Computed values

hybrid DFT (HSE06) gives Cu3AsSe3S (space group R3m) (at 4 GPa) a density of states N(E) averaged over approximately E_F ± 0.2 eV of 0.118 states/eV per atom.

DFT-PBEsol predicts that RuAg4 (space group R-3m) (on the lattice of RuPt4) (remark: doubtful) has a maximum local spin moment of 0.511 Bohr magnetons.